Relaxed structures from a DFT study of Zn on Ga's site at the Ga core of the Lomer edge dislocation in GaP (F-43m)

They can include metastable forms and reference structures, such as a clean host or a free molecule. Learned potentials proposed many of the starting structures, and made any amorphous part.

The defect in the dipole's cell (Ga279P280Zn, charge +1), relaxed in r2SCAN:
560
Lattice="19.1433 -19.3605 -1.9294 19.1434 19.3605 1.9258 0 0 15.4207" pbc="T T T"
Ga 8.999 -1.143 -0.056
Ga 11.416 -1.143 -0.056
Ga 19.18 -17.297 -0.003
P 17.372 -15.868 -0.002
P 21.198 -15.917 -0.001
Ga 19.661 -11.772 -0.001
Ga 23.5 -11.801 0.001
Ga 15.913 -11.676 -0.002
Ga 12.148 -11.514 -0.001
P 21.595 -10.388 -0.002
P 25.489 -10.444 -0.006
P 10.207 -10.261 -0.002
P 14.08 -10.268 -0.003
P 17.822 -10.338 -0.001
Ga 8.291 -6.431 -0.004
Ga 12.123 -6.431 -0.004
Ga 15.884 -6.319 -0.003
Ga 19.599 -6.225 -0.002
Ga 23.451 -6.207 -0.002
Ga 27.379 -6.126 -0.001
Ga 31.323 -6.126 -0.002
P 10.207 -5.174 -0.01
P 6.458 -5.037 -0.014
P 13.957 -5.037 -0.015
P 17.66 -4.843 -0.005
P 21.467 -4.824 -0.002
P 25.354 -4.768 -0.002
P 33.348 -4.768 -0.003
P 29.351 -4.654 -0.002
Ga 5.316 -0.781 -0.014
Ga 15.098 -0.78 -0.016
Ga 1.47 -0.708 -0.001
Ga 18.945 -0.709 -0.003
Ga 22.828 -0.668 -0.002
Ga 35.873 -0.668 -0.003
Ga 26.78 -0.576 -0.002
Ga 31.922 -0.576 -0.003
P 8.467 -2.474 1.848
P 11.947 -2.474 1.848
P 18.792 -18.641 1.926
Ga 17.588 -14.508 1.926
Ga 21.404 -14.546 1.926
P 23.407 -13.203 1.925
P 19.544 -13.14 1.926
P 15.838 -12.998 1.926
Ga 10.207 -8.978 1.927
Ga 14.077 -8.981 1.925
Ga 17.83 -9.001 1.927
Ga 21.603 -8.999 1.926
Ga 25.484 -9.021 1.925
P 8.269 -7.719 1.922
P 12.145 -7.719 1.922
P 15.948 -7.629 1.926
P 19.691 -7.592 1.926
P 23.529 -7.608 1.925
P 27.417 -7.56 1.925
Ga 10.207 -3.951 1.944
Ga 6.536 -3.747 1.914
Ga 13.879 -3.747 1.913
Ga 17.477 -3.491 1.923
Ga 21.286 -3.452 1.925
Ga 25.222 -3.372 1.925
Ga 33.48 -3.373 1.925
Ga 29.351 -3.225 1.925
P 4.914 -2.128 1.917
P 15.5 -2.128 1.915
P 19.281 -2.06 1.925
P 23.141 -2.03 1.926
P 35.561 -2.03 1.925
P 27.15 -1.927 1.925
P 31.552 -1.927 1.925
Ga 7.937 1.876 1.871
Ga 12.477 1.876 1.871
Ga 3.915 2.033 1.919
Ga 16.499 2.033 1.918
Ga 20.378 2.063 1.925
Ga 24.169 2.118 1.926
Ga 34.533 2.118 1.924
Ga 27.7 2.572 1.925
Ga 31.002 2.572 1.925
P 10.207 2.999 1.92
P 6.025 3.337 1.933
P 14.389 3.337 1.933
P 18.36 3.443 1.927
P 22.186 3.492 1.926
P 25.755 3.768 1.925
P 32.946 3.768 1.925
P 29.351 4.118 1.925
Ga 16.058 7.559 1.93
Ga 19.897 7.588 1.927
Ga 23.644 7.684 1.925
Ga 27.41 7.847 1.925
P 10.207 8.884 1.929
P 14.069 8.916 1.923
P 17.963 8.972 1.927
P 21.736 9.022 1.926
P 25.478 9.093 1.924
Ga 23.674 13.041 1.924
Ga 19.958 13.135 1.925
Ga 16.108 13.154 1.927
P 18.09 14.536 1.926
P 21.897 14.517 1.923
Ga 8.26 7.419 1.952
Ga 12.155 7.419 1.952
Ga 23.5 -11.801 3.85
Ga 19.18 -17.297 3.855
P 17.372 -15.868 3.853
P 21.198 -15.917 3.853
Ga 19.662 -11.773 3.853
Ga 15.913 -11.676 3.854
Ga 12.149 -11.514 3.854
P 21.595 -10.388 3.853
P 25.489 -10.444 3.857
P 10.207 -10.263 3.855
P 14.079 -10.267 3.854
P 17.822 -10.339 3.854
Ga 8.274 -6.449 3.855
Ga 12.14 -6.449 3.854
Ga 15.885 -6.319 3.854
Ga 19.6 -6.226 3.854
Ga 23.451 -6.207 3.853
Ga 27.379 -6.126 3.852
Ga 31.323 -6.126 3.852
P 10.207 -5.213 3.855
P 6.459 -5.031 3.855
P 13.955 -5.031 3.854
P 17.66 -4.842 3.854
P 21.467 -4.824 3.854
P 25.353 -4.768 3.853
P 33.348 -4.768 3.853
P 29.351 -4.655 3.853
Ga 8.423 -1.416 3.855
Ga 11.992 -1.417 3.855
Ga 5.263 -0.802 3.855
Ga 15.152 -0.802 3.854
Ga 1.465 -0.713 3.856
Ga 18.95 -0.713 3.854
Ga 22.828 -0.669 3.853
Ga 35.874 -0.669 3.852
Ga 26.78 -0.577 3.853
Ga 31.922 -0.576 3.853
P 7.43 0.599 3.855
P 12.985 0.599 3.854
P 3.516 0.692 3.855
P 16.899 0.692 3.854
P 20.766 0.719 3.854
P 24.653 0.786 3.854
P 34.049 0.787 3.852
P 28.23 1.293 3.853
P 30.471 1.293 3.853
Zn 10.207 4.476 3.854
Ga 6.184 4.753 3.855
Ga 14.23 4.753 3.854
Ga 18.154 4.815 3.854
Ga 21.971 4.852 3.854
Ga 25.657 5.088 3.853
Ga 33.045 5.089 3.852
Ga 29.351 5.363 3.853
P 8.252 5.984 3.855
P 12.162 5.984 3.854
P 16.151 6.157 3.854
P 20.014 6.22 3.854
P 23.72 6.362 3.853
P 27.417 6.567 3.853
P 31.284 6.568 3.852
Ga 10.207 10.325 3.855
Ga 14.074 10.339 3.854
Ga 17.955 10.361 3.854
Ga 21.728 10.359 3.854
Ga 25.481 10.38 3.851
P 23.61 11.731 3.853
P 12.141 11.8 3.854
P 16.029 11.752 3.854
P 19.866 11.769 3.853
Ga 18.272 15.909 3.854
Ga 22.08 15.869 3.851
P 20.276 17.301 3.853
P 18.791 -18.643 5.781
Ga 17.589 -14.509 5.781
Ga 21.406 -14.548 5.78
P 23.413 -13.2 5.778
P 19.547 -13.14 5.781
P 15.839 -12.998 5.782
Ga 10.207 -8.978 5.782
Ga 14.077 -8.981 5.784
Ga 17.83 -9.001 5.781
Ga 21.603 -8.999 5.78
Ga 25.483 -9.019 5.78
P 8.269 -7.719 5.787
P 12.145 -7.719 5.787
P 15.949 -7.63 5.782
P 19.692 -7.592 5.782
P 23.528 -7.607 5.782
P 27.418 -7.56 5.78
Ga 10.207 -3.951 5.765
Ga 6.535 -3.747 5.796
Ga 13.879 -3.747 5.795
Ga 17.478 -3.491 5.785
Ga 21.286 -3.452 5.781
Ga 25.222 -3.372 5.781
Ga 33.48 -3.373 5.78
Ga 29.351 -3.225 5.78
P 4.914 -2.128 5.794
P 15.5 -2.128 5.793
P 19.282 -2.06 5.783
P 23.141 -2.03 5.781
P 35.56 -2.03 5.78
P 27.15 -1.927 5.781
P 31.552 -1.927 5.78
Ga 7.937 1.876 5.838
Ga 12.477 1.876 5.838
Ga 3.915 2.033 5.791
Ga 16.5 2.033 5.79
Ga 20.378 2.063 5.783
Ga 24.169 2.118 5.781
Ga 34.533 2.118 5.78
Ga 27.7 2.572 5.78
Ga 31.002 2.572 5.78
P 10.207 2.999 5.789
P 6.025 3.337 5.776
P 14.389 3.337 5.776
P 18.36 3.443 5.781
P 22.187 3.492 5.781
P 25.755 3.768 5.781
P 32.946 3.768 5.78
P 29.351 4.118 5.78
Ga 8.26 7.419 5.757
Ga 12.155 7.419 5.757
Ga 16.058 7.559 5.779
Ga 19.897 7.587 5.781
Ga 23.645 7.684 5.781
Ga 27.41 7.846 5.781
P 10.207 8.884 5.78
P 14.069 8.916 5.786
P 17.963 8.972 5.782
P 21.736 9.021 5.781
P 25.478 9.093 5.781
Ga 23.673 13.041 5.781
Ga 19.958 13.134 5.782
Ga 16.108 13.153 5.782
P 18.091 14.536 5.782
P 21.898 14.518 5.781
P 8.467 -2.474 5.862
P 11.947 -2.475 5.861
Ga 19.175 -17.298 7.709
P 17.369 -15.867 7.709
P 21.189 -15.916 7.708
Ga 19.663 -11.773 7.708
Ga 23.5 -11.803 7.706
Ga 15.914 -11.676 7.71
Ga 12.148 -11.514 7.71
P 25.494 -10.452 7.707
P 21.597 -10.389 7.708
P 10.207 -10.262 7.711
P 14.08 -10.268 7.711
P 17.823 -10.339 7.709
Ga 8.291 -6.431 7.713
Ga 12.123 -6.431 7.713
Ga 15.884 -6.319 7.711
Ga 19.6 -6.225 7.71
Ga 23.451 -6.206 7.709
Ga 27.379 -6.126 7.707
Ga 31.322 -6.126 7.707
P 10.207 -5.174 7.719
P 6.457 -5.037 7.724
P 13.957 -5.037 7.724
P 17.66 -4.843 7.712
P 21.468 -4.824 7.71
P 25.354 -4.768 7.708
P 33.348 -4.769 7.708
P 29.351 -4.654 7.708
Ga 5.316 -0.781 7.725
Ga 15.098 -0.78 7.724
Ga 1.47 -0.708 7.712
Ga 18.944 -0.708 7.71
Ga 22.828 -0.668 7.709
Ga 35.873 -0.668 7.708
Ga 26.78 -0.576 7.708
Ga 31.922 -0.576 7.708
P 7.413 0.525 7.721
P 13.001 0.525 7.72
P 3.521 0.677 7.71
P 16.893 0.677 7.708
P 20.767 0.717 7.709
P 24.654 0.786 7.709
P 34.048 0.787 7.707
P 28.231 1.293 7.708
P 30.471 1.293 7.708
Ga 10.207 4.452 7.705
Ga 6.167 4.725 7.706
Ga 14.247 4.724 7.706
Ga 18.152 4.812 7.708
Ga 21.969 4.851 7.709
Ga 25.656 5.088 7.708
Ga 33.045 5.089 7.708
Ga 29.351 5.363 7.708
P 8.253 5.98 7.703
P 12.161 5.98 7.703
P 16.144 6.16 7.707
P 20.011 6.22 7.708
P 23.719 6.362 7.708
P 27.417 6.567 7.708
P 31.285 6.568 7.708
Ga 10.207 10.326 7.702
Ga 14.075 10.342 7.709
Ga 17.955 10.36 7.709
Ga 21.728 10.359 7.708
Ga 25.481 10.379 7.71
P 23.609 11.731 7.709
P 12.14 11.8 7.71
P 16.03 11.753 7.711
P 19.866 11.768 7.709
Ga 18.272 15.909 7.71
Ga 22.08 15.869 7.712
P 20.276 17.301 7.71
Ga 8.999 -1.143 7.765
Ga 11.416 -1.143 7.765
P 18.79 -18.644 9.637
Ga 17.588 -14.509 9.637
Ga 21.403 -14.549 9.636
P 23.41 -13.198 9.636
P 19.546 -13.139 9.636
P 15.839 -12.998 9.637
Ga 10.207 -8.974 9.639
Ga 14.073 -8.975 9.637
Ga 17.83 -9.001 9.637
Ga 21.605 -9 9.636
Ga 25.487 -9.023 9.636
Ga 29.351 -9.032 9.636
P 8.272 -7.714 9.641
P 12.142 -7.714 9.64
P 15.949 -7.629 9.639
P 19.693 -7.593 9.637
P 23.531 -7.61 9.636
P 27.418 -7.56 9.636
Ga 10.207 -3.885 9.645
Ga 6.566 -3.713 9.644
Ga 13.848 -3.712 9.643
Ga 17.473 -3.484 9.639
Ga 21.286 -3.449 9.636
Ga 25.223 -3.372 9.636
Ga 33.479 -3.372 9.635
Ga 29.351 -3.224 9.636
P 8.451 -2.437 9.646
P 11.963 -2.437 9.646
P 4.912 -2.127 9.642
P 15.502 -2.127 9.64
P 19.283 -2.06 9.636
P 23.142 -2.03 9.636
P 35.559 -2.03 9.635
P 27.151 -1.926 9.636
P 31.551 -1.927 9.635
Ga 7.87 1.851 9.649
Ga 12.545 1.851 9.649
Ga 3.894 2.023 9.64
Ga 16.521 2.023 9.639
Ga 20.383 2.062 9.637
Ga 24.171 2.118 9.636
Ga 34.531 2.118 9.635
Ga 27.7 2.572 9.636
Ga 31.002 2.572 9.636
P 10.207 2.997 9.645
P 5.996 3.339 9.637
P 14.418 3.338 9.636
P 18.369 3.445 9.636
P 22.19 3.492 9.637
P 25.756 3.769 9.636
P 32.945 3.769 9.635
P 29.351 4.119 9.636
Ga 8.272 7.42 9.631
Ga 12.143 7.42 9.631
Ga 16.057 7.557 9.635
Ga 19.896 7.587 9.636
Ga 23.644 7.684 9.636
Ga 27.41 7.847 9.636
P 10.207 8.888 9.636
P 14.064 8.908 9.636
P 17.961 8.971 9.636
P 21.735 9.022 9.636
P 25.478 9.092 9.638
Ga 23.674 13.041 9.638
Ga 19.958 13.135 9.638
Ga 16.108 13.154 9.638
P 18.09 14.536 9.638
P 21.897 14.517 9.64
Ga 19.175 -17.298 11.564
P 17.369 -15.868 11.564
P 21.189 -15.916 11.564
Ga 19.662 -11.773 11.564
Ga 23.5 -11.803 11.566
Ga 15.913 -11.675 11.565
Ga 12.148 -11.513 11.565
P 25.494 -10.452 11.565
P 21.597 -10.389 11.564
P 10.207 -10.262 11.565
P 14.079 -10.266 11.565
P 17.823 -10.339 11.565
Ga 8.29 -6.421 11.565
Ga 12.124 -6.421 11.565
Ga 15.878 -6.312 11.564
Ga 19.598 -6.224 11.564
Ga 23.45 -6.206 11.563
Ga 27.379 -6.125 11.564
Ga 31.322 -6.126 11.564
P 10.207 -5.172 11.565
P 6.458 -5.027 11.565
P 13.956 -5.027 11.565
P 17.66 -4.842 11.564
P 21.468 -4.824 11.563
P 25.354 -4.768 11.563
P 33.347 -4.769 11.563
P 29.351 -4.654 11.563
Ga 8.996 -1.178 11.565
Ga 11.418 -1.178 11.565
Ga 5.322 -0.781 11.566
Ga 15.092 -0.781 11.564
Ga 1.47 -0.709 11.566
Ga 18.944 -0.709 11.564
Ga 22.829 -0.668 11.564
Ga 35.873 -0.668 11.562
Ga 26.78 -0.576 11.563
Ga 31.921 -0.576 11.563
P 7.425 0.519 11.565
P 12.989 0.519 11.565
P 3.521 0.673 11.566
P 16.893 0.673 11.564
P 20.767 0.716 11.564
P 24.655 0.786 11.564
P 34.047 0.787 11.562
P 28.231 1.293 11.563
P 30.471 1.293 11.563
Ga 10.207 4.465 11.565
Ga 6.159 4.724 11.565
Ga 14.255 4.724 11.565
Ga 18.155 4.812 11.564
Ga 21.97 4.851 11.564
Ga 25.657 5.089 11.563
Ga 33.045 5.089 11.563
Ga 29.351 5.363 11.563
P 8.25 5.979 11.565
P 12.165 5.979 11.565
P 16.147 6.162 11.565
P 20.012 6.221 11.564
P 23.719 6.363 11.564
P 27.417 6.567 11.564
P 31.285 6.568 11.563
Ga 14.071 10.337 11.565
Ga 17.954 10.36 11.565
Ga 21.728 10.36 11.564
Ga 25.485 10.385 11.564
P 16.027 11.75 11.565
P 23.609 11.731 11.566
P 12.14 11.8 11.565
P 19.865 11.768 11.565
Ga 18.272 15.911 11.565
Ga 22.085 15.877 11.566
P 20.274 17.301 11.564
P 18.791 -18.643 13.492
Ga 17.589 -14.509 13.491
Ga 21.406 -14.548 13.492
P 23.413 -13.2 13.494
P 19.547 -13.14 13.492
P 15.839 -12.998 13.492
Ga 10.207 -8.974 13.491
Ga 14.073 -8.975 13.492
Ga 17.829 -9 13.492
Ga 21.603 -8.999 13.491
Ga 25.483 -9.018 13.492
P 8.272 -7.713 13.49
P 12.142 -7.713 13.489
P 15.948 -7.629 13.49
P 19.692 -7.592 13.491
P 23.528 -7.607 13.489
P 27.418 -7.56 13.491
Ga 10.207 -3.885 13.485
Ga 6.566 -3.713 13.487
Ga 13.848 -3.712 13.486
Ga 17.473 -3.484 13.489
Ga 21.286 -3.45 13.491
Ga 25.223 -3.372 13.491
Ga 33.479 -3.372 13.49
Ga 29.351 -3.225 13.491
P 8.451 -2.437 13.484
P 11.963 -2.437 13.484
P 4.912 -2.127 13.49
P 15.502 -2.127 13.488
P 19.284 -2.06 13.491
P 23.142 -2.03 13.491
P 35.559 -2.03 13.49
P 27.151 -1.927 13.491
P 31.551 -1.927 13.49
Ga 7.87 1.851 13.481
Ga 12.545 1.851 13.481
Ga 3.894 2.023 13.491
Ga 16.521 2.023 13.49
Ga 20.383 2.062 13.491
Ga 24.171 2.118 13.491
Ga 34.531 2.118 13.49
Ga 27.7 2.572 13.491
Ga 31.002 2.572 13.491
P 10.207 2.997 13.485
P 5.996 3.339 13.494
P 14.418 3.338 13.493
P 18.369 3.445 13.492
P 22.189 3.492 13.492
P 25.756 3.769 13.491
P 32.945 3.769 13.491
P 29.351 4.118 13.491
Ga 8.272 7.42 13.499
Ga 12.143 7.42 13.499
Ga 16.058 7.557 13.494
Ga 19.896 7.587 13.492
Ga 23.645 7.686 13.491
Ga 27.41 7.847 13.491
P 10.207 8.888 13.494
P 14.064 8.909 13.493
P 17.961 8.971 13.493
P 21.735 9.022 13.492
P 25.479 9.094 13.491
Ga 23.68 13.049 13.491
Ga 19.96 13.136 13.492
Ga 16.108 13.154 13.491
P 18.09 14.537 13.491
P 21.897 14.518 13.492
P 7.413 0.525 15.41
P 13.001 0.525 15.41
P 3.521 0.676 15.421
P 16.893 0.677 15.42
P 20.767 0.717 15.419
P 24.654 0.786 15.419
P 34.048 0.787 15.418
P 28.23 1.293 15.418
P 30.471 1.293 15.418
Ga 10.207 4.452 15.425
Ga 6.167 4.725 15.424
Ga 14.247 4.725 15.424
Ga 18.153 4.813 15.42
Ga 21.969 4.851 15.419
Ga 25.656 5.089 15.419
Ga 33.045 5.089 15.418
Ga 29.351 5.363 15.418
P 8.253 5.98 15.427
P 12.161 5.98 15.427
P 16.144 6.16 15.422
P 20.011 6.221 15.42
P 23.719 6.362 15.418
P 27.417 6.567 15.418
P 31.285 6.567 15.418
Ga 10.207 10.326 15.428
Ga 14.075 10.342 15.421
Ga 17.955 10.361 15.42
Ga 21.729 10.36 15.419
Ga 25.485 10.385 15.418
P 23.61 11.731 15.416
P 12.14 11.801 15.42
P 16.03 11.753 15.418
P 19.866 11.768 15.419
Ga 18.272 15.91 15.419
Ga 22.085 15.877 15.417
P 20.274 17.3 15.419
